Computed values

- tetragonal Cu-Co-Al compound Cu₄CoAl₅ (P4/mmm): MACE-MPA-0 (machine-learned potential) formation energy from the elements -0.27 eV atom⁻¹
- chalcopyrite AgAlSe₂: LDA formation energy from the elements -0.57 eV atom⁻¹
- cubic Mn-Cu compound MnCu₃ (Pm3̄m): revTPSS (remark: not the ground state) formation energy from the elements 0.12 eV atom⁻¹
- Zr4WN4 (I4/m): PET-OMAD-S (machine-learned potential) formation energy from the elements -1.58 eV atom⁻¹